Calculated properties

Compound, Space group, Case, Functional, Result
dehydroxylated pyrophyllite (Al2Si4O11), P-1, Ti-on-Al substitution (Ti(Al)), r2SCAN+rVV10 with HSE06 band edges, full width at half maximum of the emission band at room temperature for hole capture at charge 0 0.80 eV
LaV2O6(IO3), Pbcm, "F-on-O substitution (F(O)), Wyckoff 4d, x = 0.48, y = 1.0, z = 0.25, chemical potentials from the competing phases the host would decompose into", r2SCAN with HSE06 band edges, formation energy in the +1 charge state with the Fermi level at the valence band maximum -1.13 eV; formation energy in the 0 charge state with the Fermi level at the valence band maximum 1.87 eV; formation energy in the -1 charge state with the Fermi level at the valence band maximum 4.96 eV
Heusler ScPd2Al, -, "one aluminum and one scandium atom with their lattice sites swapped, charge: 0", r2SCAN, energy required to interchange two atoms on nearby lattice sites 0.92 eV
CaRuO4, Pbcn, -, r2SCAN, minimum Ru–O interatomic distance 1.79 Å; minimum Ca–O interatomic distance 2.32 Å